Within r2SCAN on r2SCAN+rVV10 geometries, a surface Si atom (bonded to 3 O, and to Si of the adsorbate; 3.3 Å below the adsorbate-free surface's top heavy atom) beside reacted SiCl2 (inserted into a surface Si-O bond) on amorphous SiO2 with 4.1 OH groups/nm² (adsorbed at an areal density of 0.69/nm²) (remark: one small patch, and a learned potential made the glass; the surface is metastable, as it has a lower form; other products may be lower) is found to have a ground-state q_Bader(Si) of 2.59 e and a q_Bader(Si) with the core hole (hole charge included) of 2.25 e.
Within DFT-r2SCAN, Si on a lattice site (SiRe) in rhenium (space group P63/mmc) is found to have a Si Bader charge of -0.03 e, an atomic magnetic moment of silicon of 0.0 Bohr magnetons, an Ω_rel of -1.7 Å^3 and a nearest Si–Re separation of 2.74 Å.